Crystal	Symmetry	System	Theory	D(E) averaged from about 0.2 eV below to about 0.2 eV above E_F [states/eV per atom]
monoclinic ordered Hf0.5Ti0.5SSe	P2/m	atomically thin sheet, 2-layer slab	LDA (VWN)	0.136